Calculated properties

At the DFT (r2SCAN) level, an O atom (bonded to 3 In and 1 Zn; 2.88 Å from the defect) at an O vacancy (charge +2; the missing O was bonded to 1 In, 1 Ga and 1 Zn; nearest metals In at 2.6 Å, Zn at 2.7 Å, Zn at 2.8 Å, Ga at 2.9 Å and In at 3.1 Å) in a-InGaZnO₄ model prepared by cooling at 270 K/ps (remark: such values missed their lab check; a learned potential made the glass; includes a lasting rearrangement of the glass) shows a C_Q(¹⁷O) of 1.98 MHz and an asymmetry parameter of the nuclear quadrupole interaction of 0.25.